Simulation summary

r²SCAN+D4 gives a neutral silver-site vacancy in Cu7Ag [P2/m] (32-atom supercell, Cu-rich conditions) an E_f of 1.09 eV. N12 gives the neutral tin self-interstitial in SnTi2PbO6 [Amm2] (30-atom host supercell, chemical potentials taken from the elemental phases) (remark: doubtful: it includes the strain energy of another functional's geometry) an E_f of 5.28 eV. PET-OMat-S (machine-learned potential) predicts that a neutral germanium-site vacancy in NiBa2Ge [R3m] (28-atom host supercell, chemical potentials taken from the elemental phases) has an E_f of 1.71 eV. DFT (PBEsol) gives a neutral Al-on-Ga antisite (site 1 of 4) in In2Ga4AlAs7 [R3m] (56-atom cell, from the pure elements) an E_f of -0.24 eV. PET-OMAD-S (machine-learned potential) gives a neutral Ca vacancy in CaZn2AlSi [I-4m2] (25-atom cell, from the pure elements) an E_f of 2.73 eV. rev-vdW-DF2 predicts that a neutral As vacancy (3-fold site) in As2Se3 [C2/m] (30-atom cell, As-rich) (remark: doubtful: the cell's symmetry or starting geometry may have kept it from a lower structure) has an E_f of 2.06 eV. DFT (PBEsol) gives a neutral N interstitial in SrCu3 [C2/m] (36-atom cell, Sr-rich) an E_f of -0.36 eV. TM predicts that a neutral C interstitial in Ca2Cu4ZnGe3 [P-4m2] (30-atom cell, from the pure elements) (remark: doubtful: it includes the strain energy of another functional's geometry) has an E_f of 2.89 eV. DFT (r2SCAN) predicts that a neutral nitrogen-site vacancy (site 1 of 3) in Ti8C3N5 [P-1] (32-atom host supercell, chemical potentials taken from the elemental phases) has an E_f of 3.08 eV. PET-OMat-S (machine-learned potential) predicts that a neutral nickel-on-niobium antisite (site 2 of 2) in Ni5Nb3Sb5 [C2] (26-atom host supercell, chemical potentials taken from the elemental phases) has an E_f of 1.57 eV. r²SCAN+SOC predicts that a neutral calcium-site vacancy in Pd3Ca2Si [R-3m] (24-atom host supercell, chemical potentials taken from the elemental phases) (remark: doubtful: it includes the strain energy of another functional's geometry) has an E_f of 1.31 eV. SOGGA gives a neutral oxygen-site vacancy (next to 3 In and 1 Mg) in In4CdMgO8 [R3m] (28-atom host supercell, chemical potentials taken from the elemental phases) (remark: doubtful: it includes the strain energy of another functional's geometry) an E_f of 4.30 eV.